Computed values

We ran scalar-relativistic MP2 on a neutral Rb atom interacting with a neutral Re atom in vacuum (head-on approach along the lowest potential curve found, at the stated c.m. energy) (remark: not checked against measurements; lacks spin-orbit coupling, which matters here; less sure, as one determinant describes the pair poorly) and found that its minimum approach distance at an energy of 1 eV is 2.646 Å and its minimum approach distance at an energy of 3 eV is 2.115 Å. We ran scalar-relativistic CCSD(T) on an isolated pair of neutral V and Se atoms (lowest electronic state found, head-on collision, by centre-of-mass energy) (remark: not checked against measurements; less sure, as one determinant describes the pair poorly) and found that its minimum approach distance at an energy of 30 eV is 1.287 Å. We ran scalar-relativistic Hartree-Fock on a neutral Ne atom interacting with a neutral Fe atom in vacuum (head-on approach along the lowest potential curve found, at the stated c.m. energy) (remark: not checked against measurements) and found that its minimum approach distance at an energy of 1000 eV is 0.4043 Å and its minimum approach distance at an energy of 3000 eV is 0.2576 Å. We ran scalar-relativistic MP2 on a neutral K atom interacting with a neutral Ag atom in vacuum (head-on approach along the lowest potential curve found, at the stated c.m. energy) (remark: not checked against measurements) and found that its minimum approach distance at an energy of 1000 eV is 0.586 Å and its minimum approach distance at an energy of 3000 eV is 0.3981 Å. When a neutral Mn atom interacting with a neutral Pt atom in vacuum (head-on approach along the lowest potential curve found, at the stated c.m. energy) is calculated with scalar-relativistic ωB97M-V (remark: not checked against measurements), the minimum approach distance at an energy of 300 eV is 0.860 Å, the minimum approach distance at an energy of 1000 eV is 0.646 Å and the minimum approach distance at an energy of 3000 eV is 0.4674 Å. When a neutral Nb atom interacting with a neutral W atom in vacuum (head-on approach along the lowest potential curve found, at the stated c.m. energy) is calculated with scalar-relativistic PBE0 (remark: not checked against measurements), the minimum approach distance at an energy of 300 eV is 0.935 Å, the minimum approach distance at an energy of 1000 eV is 0.706 Å and the minimum approach distance at an energy of 3000 eV is 0.520 Å. We ran scalar-relativistic LDA on a neutral S atom interacting with a neutral Te atom in vacuum (head-on approach along the lowest potential curve found, at the stated c.m. energy) (remark: not checked against measurements; the basis may hold a barely bound electron too tightly) and found that its minimum approach distance at an energy of 3000 eV is 0.389 Å. We ran scalar-relativistic LDA on a neutral Lu atom interacting with a neutral Ir atom in vacuum (head-on approach along the lowest potential curve found, at the stated c.m. energy) (remark: not checked against measurements; lacks spin-orbit coupling, which matters here) and found that its minimum approach distance at an energy of 1 eV is 1.665 Å, its minimum approach distance at an energy of 3 eV is 1.630 Å, its minimum approach distance at an energy of 10 eV is 1.538 Å, its minimum approach distance at an energy of 30 eV is 1.394 Å and its minimum approach distance at an energy of 100 eV is 1.183 Å. We ran scalar-relativistic ωB97M-V on an isolated pair of neutral Sr and Ta atoms (lowest electronic state found, head-on collision, by centre-of-mass energy) (remark: not checked against measurements) and found that its minimum approach distance at an energy of 300 eV is 0.939 Å, its minimum approach distance at an energy of 1000 eV is 0.692 Å and its minimum approach distance at an energy of 3000 eV is 0.511 Å. When a neutral Ne atom interacting with a neutral Ti atom in vacuum (head-on approach along the lowest potential curve found, at the stated c.m. energy) is calculated with scalar-relativistic CCSD(T) (remark: not checked against measurements), the minimum approach distance at an energy of 1 eV is 1.953 Å, the minimum approach distance at an energy of 3 eV is 1.643 Å, the minimum approach distance at an energy of 10 eV is 1.364 Å, the minimum approach distance at an energy of 30 eV is 1.109 Å, the minimum approach distance at an energy of 100 eV is 0.810 Å and the minimum approach distance at an energy of 300 eV is 0.589 Å. We ran scalar-relativistic LDA on a neutral V atom interacting with a neutral Re atom in vacuum (head-on approach along the lowest potential curve found, at the stated c.m. energy) (remark: not checked against measurements) and found that its minimum approach distance at an energy of 300 eV is 0.835 Å, its minimum approach distance at an energy of 1000 eV is 0.628 Å and its minimum approach distance at an energy of 3000 eV is 0.4515 Å. We ran scalar-relativistic CCSD(T) on a neutral Mg atom interacting with a neutral Zr atom in vacuum (head-on approach along the lowest potential curve found, at the stated c.m. energy) (remark: not checked against measurements) and found that its minimum approach distance at an energy of 3000 eV is 0.3253 Å.